Calculated properties

DFT (r2SCAN) run on TbPt3Ge4 [#12] finished: theoretical density = 11.97 g/cm3, total density of states (TDOS) at E_F = 0.322 per eV per atom
DFT (r2SCAN) run on NaBa2VO4(O2) [I4/mcm] finished: theoretical density = 4.57 g/cm3, formation energy ΔE_cp relative to the most competing phases = 109 meV per atom, crystal binding energy relative to isolated atoms = 5.19 eV per atom
DFT (r2SCAN) run on MgAuSb [#216] finished: theoretical density = 8.38 g/cm3, formation energy ΔE_cp relative to the most competing phases = -75 meV per atom, crystal binding energy relative to isolated atoms = 3.04 eV per atom, total density of states (TDOS) at E_F = 0.13 per eV per atom
DFT (r2SCAN) run on Zr7Rh3 [#186] finished: theoretical density = 7.54 g/cm3, formation energy ΔE_cp relative to the most competing phases = 0 meV per atom, crystal binding energy relative to isolated atoms = 6.15 eV per atom, total density of states (TDOS) at E_F = 0.95 per eV per atom
r2SCAN+rVV10 run on K2Cd3As4 [#72] finished: theoretical density = 4.94 g/cm3, formation energy ΔE_cp relative to the most competing phases = 52 meV per atom, crystal binding energy relative to isolated atoms = 2.37 eV per atom, total density of states (TDOS) at E_F = 0.04 per eV per atom
r2SCAN+U run on RbCoO2 [P212121] finished: theoretical density = 4.48 g/cm3, formation energy ΔE_cp relative to the most competing phases = -11 meV per atom; vs observed: RbCoO2 (orthorhombic, Pbca): density 4.46 g/cm³ (powder, directly measured, not X-ray density)
DFT (r2SCAN) run on LiLu5S8 [#12] finished: theoretical density = 5.96 g/cm3, formation energy ΔE_cp relative to the most competing phases = 29 meV per atom, crystal binding energy relative to isolated atoms = 5.58 eV per atom
DFT (r2SCAN) run on LuPtSn [#189] finished: theoretical density = 13.01 g/cm3, crystal binding energy relative to isolated atoms = 5.55 eV per atom, total density of states (TDOS) at E_F = 0.29 per eV per atom
DFT (r2SCAN) run on Cd2UF7 [I4/mmm] finished: theoretical density = 7.82 g/cm3, crystal binding energy relative to isolated atoms = 4.44 eV per atom, total density of states (TDOS) at E_F = 0.15 per eV per atom
DFT (r2SCAN) run on K2ZnS2 [#72] finished: theoretical density = 2.63 g/cm3, formation energy ΔE_cp relative to the most competing phases = -48 meV per atom, crystal binding energy relative to isolated atoms = 3.09 eV per atom
r2SCAN+rVV10 run on Ca2Eu2Bi2O [#139] finished: theoretical density = 7.10 g/cm3, formation energy ΔE_cp relative to the most competing phases = -20 meV per atom, crystal binding energy relative to isolated atoms = 4.22 eV per atom, total density of states (TDOS) at E_F = 0.04 per eV per atom
r2SCAN+rVV10 run on Co2O2(SO4)·3H2O [Cc] finished: theoretical density = 3.40 g/cm3, crystal binding energy relative to isolated atoms = 4.13 eV per atom
r2SCAN+rVV10 run on CrSiTe3 [#148] finished: theoretical density = 5.50 g/cm3, formation energy ΔE_cp relative to the most competing phases = -62 meV per atom, crystal binding energy relative to isolated atoms = 3.54 eV per atom; vs observed: density 5.621 g/cm³ (hexagonal, calculated from X-ray cell)
DFT (r2SCAN) run on UTi2H6 [#146] finished: theoretical density = 7.33 g/cm3, formation energy ΔE_cp relative to the most competing phases = 49 meV per atom, crystal binding energy relative to isolated atoms = 3.66 eV per atom, total density of states (TDOS) at E_F = 0.36 per eV per atom
DFT (r2SCAN) run on MnP-type VAs [Pnma], no spin finished: theoretical density = 6.90 g/cm3, crystal binding energy relative to isolated atoms = 4.34 eV per atom, total density of states (TDOS) at E_F = 0.41 per eV per atom; vs observed: VAs (Pnma): density 6.28 g/cm³
r2SCAN+U run on FeSn(BO3)2 [#148] finished: theoretical density = 4.92 g/cm3, formation energy ΔE_cp relative to the most competing phases = -24 meV per atom
DFT (r2SCAN) run on TlWF7 [#143] finished: theoretical density = 5.47 g/cm3, formation energy ΔE_cp relative to the most competing phases = 24 meV per atom, crystal binding energy relative to isolated atoms = 4.51 eV per atom
DFT (r2SCAN) run on UMo2N6 [#38] finished: theoretical density = 7.08 g/cm3, crystal binding energy relative to isolated atoms = 5.39 eV per atom, total density of states (TDOS) at E_F = 0.10 per eV per atom
r2SCAN+rVV10 run on Sc2GeF8 [#129] finished: theoretical density = 2.93 g/cm3, formation energy ΔE_cp relative to the most competing phases = 62 meV per atom, crystal binding energy relative to isolated atoms = 5.44 eV per atom
r2SCAN+U run on LiAgCuMnO4 [#6] finished: theoretical density = 5.77 g/cm3
DFT (PBE) run on DyPd2B [#180] finished: theoretical density = 9.80 g/cm3, formation energy ΔE_cp relative to the most competing phases = 78 meV per atom, total density of states (TDOS) at E_F = 0.23 per eV per atom
DFT (r2SCAN) run on Mg2RuZn [#225] finished: theoretical density = 5.76 g/cm3, crystal binding energy relative to isolated atoms = 2.81 eV per atom, total density of states (TDOS) at E_F = 0.40 per eV per atom
r2SCAN+D3 run on SrGa2Se4 [#66] finished: theoretical density = 4.86 g/cm3, formation energy ΔE_cp relative to the most competing phases = -51 meV per atom
r2SCAN+rVV10 run on CdZn3S4 [P-43m] finished: theoretical density = 4.39 g/cm3, formation energy ΔE_cp relative to the most competing phases = 17 meV per atom, crystal binding energy relative to isolated atoms = 3.24 eV per atom